We ran r²SCAN+rVV10 on O2 adsorbed on TiN(111), with a full layer of O in the places of the next N (coverage 1.08 per nm², intact) (remark: an idealized termination; at best metastable, as a reacted form is lower in r2SCAN+rVV10; a bond of the surface opens) and found that its energy cost of deforming the surface to its adsorbed geometry is 2.68 eV, its adsorbate contribution to the deformation energy is 1.37 eV, its interaction energy between the distorted adsorbate and distorted surface is -6.24 eV, its nonlocal dispersion component of E_ads is 0.01 eV, its adsorption-induced change in zero-point energy is 0.05 eV and its highest adsorbate harmonic frequency is 980 cm⁻¹.